First-principles data

formula  space group  system  theory  remark  result
BAs  F-43m  under a constant hydrostatic tension of 2 GPa, in tension along [100], other stresses relaxed, stress and strain counted from the hydrostatic state  DFT (r2SCAN)  -  frequency of the softest non-translational phonon mode in a small supercell under 27.5% tensile strain (negative values denote imaginary modes) 3.24 THz
Ge dangling-bond defect of the Ge_2O≡Ge type near the interface of GeO₂ on Ge(001)  -  0.9 Å into the Ge from interface 1, total charge 0, reaction: Ge• + NH3 → Ge-NH2 + H  HSE06 + transition-state theory with a kT/h prefactor  one path at one site in one model; the dangling bond's spin starts on another atom; the bonds that change differ from those named; the released atom ends up bonded, not free; not checked against measurements  log₁₀ of the forward reaction rate (s⁻¹) including zero-point energy at 125 °C -7.2; log₁₀ of the forward reaction rate (s⁻¹) including zero-point energy at 400 °C 1.2; log10(k_rev/s⁻¹) with zero-point energy correction at 125 °C 10.6; log10(k_rev/s⁻¹) with zero-point energy correction at 400 °C 11.8
reaction TiCpCl3(g) + 7 SiH2I2(g) → TiSi2(s) + CpH(g) + 7/2 SiI4(g) + 3/2 SiCl2(g) + 13/2 H2(g)  -  -  optB88-vdW//rev-vdW-DF2  this method missed its lab check, putting depositions too far uphill  electronic contribution to the reaction energy 2.99 eV; free energy change of the reaction at 200 °C, 1 bar of each gas 0.76 eV; free energy change of the reaction at 300 °C, 1 bar of each gas 0.35 eV; free energy change of the reaction at 400 °C, 1 bar of each gas -0.07 eV
Mo  Im-3m  randomly placed Ag atoms on Mo sites, 3.0 per 100 lattice sites, atoms at rest, averaged over directions  LDA + Kubo-Greenwood on PBEsol geometries  -  ρ0 21.5 μΩ·cm; ratio of residual resistivity ρ0 to defect content 7.2 μΩ cm per % of sites
the gas-phase protolysis Al(CH3)2Cl + HBr → Al(CH3)2Br + HCl  -  -  r2SCAN-D4//ωB97X-D3(BJ)  -  enthalpy change from reactants to products at 298 K 1.9 kJ/mol
monoclinic gallium oxide  -  silicon in an interstitial position, 1×10²⁰ cm⁻³ of defects in the +4 charge state, neglecting phonon-carrier scattering  r2SCAN + T-matrix and Boltzmann transport  this method missed its lab check on dopants that give free carriers; the defect's scattering is probably a little low; rough, as a distortion around the defect is nearly unstable  mean defect-induced phonon scattering rate at 1.5 THz 190 ns⁻¹; mean defect-induced phonon scattering rate at 2 THz 200 ns⁻¹; mean defect-induced phonon scattering rate at 3 THz 320 ns⁻¹; mean defect-induced phonon scattering rate at 4 THz 230 ns⁻¹; mean defect-induced phonon scattering rate at 6 THz 220 ns⁻¹
planar-constrained hexagonal h-ZnO with 4.17% of the cations replaced by Na and 4.17% by Y  -  stress-free, Zn₄₄Na₂Y₂O₄₈ SQS supercell, one configuration  r2SCAN+rVV10  -  ECN of O 4.3; average length of bonds to O 2.036 Å
aqueous cleavage of the Ge-O bond of Ge(GeH3)3-OH (a cluster model of germanium) by F⁻  -  3 extra explicit H2O, [etchant] = 1 M, associative pathway  r2SCAN-D4/SMD//B3LYP-D4  this method missed its lab check; in ωB97M-V/SMD it lies below a neighboring minimum, so is no barrier from that side  free energy of the second transition state (Ge–O bond breaking and hydrogen transfer) with respect to the isolated reactants at 25 °C 66.3 kJ/mol
m-HfO₂(010) with TiN(001) top and bottom electrodes  -  Hf atom (bonded to 6 O at 1.97 to 2.48 Å and 1 N at 2.54 Å; bonded to the added O; 2.6 Å into the monoclinic HfO2(010) from the electrode's outer plane) at interstitial O (4.1 Å into the monoclinic HfO2(010) from the electrode's outer plane) in a stack  PBEsol ΔSCF on r2SCAN geometries  atoms' shifts narrowly missed their lab check; one small model of the interface; the stack has a lower, rebuilt form; includes a wider rearrangement of the stack; atoms move off their sites; the oxide's binding energies are probably too high  Hf 4f chemical shift with respect to HfF₄ vapour (solid's binding energy from the Fermi level, vapour's from the vacuum level) -8.47 eV
carbon  Fd3̄m  nickel at a substitutional site, charge 0, spin 1, about C3v symmetry, nucleus: C with 3 C at 1.51 Å and 1 Ni at 1.77 Å, 1.77 Å from the atom with the most spin  hybrid DFT (HSE06)  -  ¹³C Fermi contact term a -11.0 MHz; axial component b of the carbon-13 hyperfine tensor (A∥ = a + 2b) -2.30 MHz; spin density integrated over the atom's Voronoi cell -0.041 electrons; site-projected net spin of s character (PAW sphere) -0.004 electrons; l = 1 component of the spin population in the atom's PAW sphere -0.036 electrons
ZnTe (F-43m) at a substitutional Br doping level of 5.6×10²⁰ cm⁻³ (Te-site dopant fraction x = 3.12%)  -  neutral dopants in a periodic supercell, lattice constants fixed at the undoped r2SCAN+rVV10 values, without SOC  DFT (r2SCAN)  the same calculation in HSE06 missed its lab check; the sampled k-points may miss some valleys  blue shift of the absorption edge of the undoped host at the same electron concentration in jellium 0.623 eV; electron optical mass in the jellium-doped pure host at equal carrier density 0.251 m_e; bare free-carrier plasmon energy of the impurity-free host with the same number of added electrons in jellium 1.75 eV
Al₈SbAs₇  F4̄3m  nickel in an interstitial position, ordered phase of the alloy, optimal growth conditions for incorporation, Ni chemical potential -0.8 eV relative to its elemental reference  r2SCAN with HSE06 band edges  a lower state may be missing; not checked against measurements  defect formation energy ΔHD,q (q = +2, EF = EV) 1.72 eV; defect formation energy ΔHD,q (q = +1, EF = EV) 1.55 eV; defect formation energy ΔHD,q (q = 0, EF = EV) 2.05 eV; defect formation energy ΔHD,q (q = -2, EF = EV) 5.79 eV; midgap formation energy 2.05 eV
bare Si(100), with buckled dimers (p(2×2))  -  reaction SiCl3* → SiCl2* + Cl* (further dissociation; following Si2Cl6 → SiCl3* + SiCl3*; the grafted Si is bonded to one Si of the surface; SiCl3 = trichlorosilyl), 1.18 nm² cell  HSE06-D3(BJ)//r2SCAN+rVV10  not checked against measurements  reaction energy ΔE -0.38 eV; ΔE_rxn, product at the best site found -0.85 eV
gaseous Pd(CO)2  -  name: dicarbonylpalladium  binary-encounter-Bethe (BEB) theory on G0W0 levels//ωB97X-D3(BJ)  not checked against measurements  total electron ionization cross section at 10 eV 0.385 Å²; total electron ionization cross section at 12 eV 1.32 Å²; total electron ionization cross section at 15 eV 2.59 Å²; total electron ionization cross section at 20 eV 4.86 Å²; total electron ionization cross section at 30 eV 8.50 Å²; total electron ionization cross section at 50 eV 11.7 Å²
non-crystalline In-Zn oxide of metal composition In:Zn = 1:5  -  O atom (bonded to 4 Zn; 3.05 Å from the defect) at an O vacancy (charge 0; the missing O was bonded to 4 Zn; nearest metals Zn at 1.6 Å, Zn at 1.8 Å, Zn at 1.8 Å, Zn at 2.2 Å and Zn at 2.7 Å)  LAK on r2SCAN geometries  such values missed their lab check; a learned potential made the glass; it may ionize in a larger cell; the sign means little, as η is near 1  ¹⁷O NMR quadrupolar coupling parameter C_Q 2.41 MHz
β-Si₃N₄ (0001) covered by 6.0 F and 6.0 NH per square nanometre  -  O atom (bonded to C and Al; accepting an H bond from N) of intact adsorbed AlMe2(OiPr), adsorbed at an areal density of 0.67/nm²  PBEsol ΔSCF on r2SCAN+rVV10 geometries  not checked against measurements; at best metastable, as a reacted form is lower  O 1s XPS chemical shift vs. the O atom bonded to C and Al in gas-phase dimethylaluminium isopropoxide (DMAI) -1.02 eV